According to GGA-PBEsol, Ti diffusing along the Σ11 (113)[1-10] STGB of fcc Cu (remark: the same calculation in r2SCAN missed its lab check) has an energy of Ti in the substitutional position above its ground-state configuration there of 0.00 eV and a ΔE(Ti_Cu–V_Cu) vs. the lowest-energy Ti configuration there of 0.75 eV.